Formula & Symmetry & Case & Method & Result \\
\hline
Cu3Au-type Pd$_{3}$Sn & - & biaxially strained by +1.5% in the (111) plane & SG4 & ΔE vs. the undeformed cell 6.414 meV per atom; average in-plane normal stress (+ tensile, − compressive) 4.247 GPa \\
Mo$_{3}$S$_{5}$Te & Cm & - & HSE06+D3(BJ) & formation energy per atom -0.94 eV/atom \\
Ag$_{2}$ScGe & P4/mmm & - & DFT (PBEsol) & crystal density 7.856 g cm⁻³; mean nearest-neighbor separation 2.817 Å; a 3.984 Å; unit-cell edge length c 4.440 Å; average distance from the Ag site to its 12 nearest neighbors 2.927 Å \\
Rb$_{2}$Pd$_{3}$Se$_{4}$ & Fmmm & cell parameters taken from Cs$_{2}$Pd$_{3}$Se$_{4}$ & HISS & theoretical electronic band gap 2.06 eV \\